Simulation summary

At the HSE06 on r²SCAN geometries level, an O atom (neighbours Ga at 1.87 Å (which has 4 O), Ga at 1.98 Å (5 O), In at 2.16 Å (5 O); 2.53 Å from the defect) at interstitial H (charge 0; as H on metal; nearest metals In at 2.0 Å, Ga at 2.1 Å, Ga at 2.7 Å, Ga at 2.7 Å and In at 2.8 Å) in amorphous phase of InGaZnO4 (3 K/ps quench) (remark: a learned potential made the glass; the structure isn't a minimum in HSE06; this form is never the stable one in HSE06) shows a spin-up minus spin-down s-electron count in the atomic PAW sphere of 0.002 electrons and an on-site p spin magnetisation within the PAW radius of 0.077 electrons.